With r2SCAN+rVV10, we obtain for Sn₃Te₃Se (space group No. 11) a barycentre of the filled part of the Te 5p band referenced to the Fermi energy of -2.52 eV, a 4p orbital population per Se atom (occupied states) of 4.4 and a barycentre of the filled part of the Se 4p band referenced to the Fermi energy of -3.51 eV.
With r2SCAN+rVV10, we obtain for TlAg₂AsSe₄ (space group No. 23) a barycentre of the filled part of the As 4s band referenced to the Fermi energy of -13.54 eV, a 4p orbital population per As atom (occupied states) of 2.9, a 4p orbital population per Se atom (occupied states) of 4.5 and a barycentre of the filled part of the Se 4p band referenced to the Fermi energy of -3.58 eV.
With r2SCAN+rVV10, we obtain for Y₆Bi₅Sb (space group No. 12) a barycentre of the filled part of the Sb 5s band referenced to the Fermi energy of -9.33 eV, a 5p orbital population per Sb atom (occupied states) of 3.9 and a barycentre of the filled part of the Sb 5p band referenced to the Fermi energy of -2.47 eV.
With r2SCAN, we obtain for SrYNi₂As₂ (space group No. 164) a barycentre of the filled part of the As 4p band referenced to the Fermi energy of -3.36 eV.
With r2SCAN+U+rVV10, we obtain for CuAmBr6 (space group C2/m) a barycentre of the filled part of the Br 4p band referenced to the Fermi energy of -2.00 eV.
Calculations on In₂Ti₃S₈ (space group No. 12) with r2SCAN yield a barycentre of the filled part of the S 3p band referenced to the Fermi energy of -3.52 eV.
Calculations on InMo6Se4S4 (space group P1) with r2SCAN yield a barycentre of the filled part of the Se 4p band referenced to the Fermi energy of -3.42 eV, a 3p orbital population per S atom (occupied states) of 4.5 and a barycentre of the filled part of the S 3p band referenced to the Fermi energy of -3.89 eV.
With r2SCAN+rVV10, we obtain for La₄AsTe₂S (space group No. 10) a barycentre of the filled part of the As 4p band referenced to the Fermi energy of -2.73 eV, a 5s orbital population per Te atom (occupied states) of 1.6, a barycentre of the filled part of the Te 5s band referenced to the Fermi energy of -11.95 eV, a 5p orbital population per Te atom (occupied states) of 4.4, a barycentre of the filled part of the Te 5p band referenced to the Fermi energy of -3.64 eV and a 3p orbital population per S atom (occupied states) of 4.5.
Calculations on La₃TiBi₅ (space group No. 193) with r2SCAN+rVV10 yield a barycentre of the filled part of the Bi 6s band referenced to the Fermi energy of -10.89 eV, a 6p orbital population per Bi atom (occupied states) of 3.5 and a barycentre of the filled part of the Bi 6p band referenced to the Fermi energy of -2.47 eV.
With r2SCAN, we obtain for SrAg₂InS₄ (space group No. 121) a barycentre of the filled part of the S 3p band referenced to the Fermi energy of -2.90 eV.
Calculations on Cu₂AsSe₂S (space group No. 36) with r2SCAN yield a barycentre of the filled part of the Se 4p band referenced to the Fermi energy of -3.50 eV, a 3p orbital population per S atom (occupied states) of 4.7 and a barycentre of the filled part of the S 3p band referenced to the Fermi energy of -3.51 eV.
With r2SCAN+rVV10, we obtain for Na2AgSnCl6 (space group R3) a barycentre of the filled part of the Cl 3p band referenced to the Fermi energy of -3.69 eV.